Calculated properties

compound; symmetry; case; method; remark; ¹⁷⁷Hf isotropic hyperfine parameter a_iso [MHz]; ¹⁷⁷Hf anisotropic hyperfine parameter b (A∥ = a + 2b) [MHz]
monoclinic HfO2; P2_1/c; Co_Hf center, charge -2, spin 3/2, about C1 symmetry, nucleus: Hf with 7 O at 1.97 to 2.29 Å, 3.84 Å from the atom with the most spin; PBEsol on HSE06 geometries; "hardly checked against measurements for such a metal; the isotropic part lacks core polarization"; 4.84; 0.28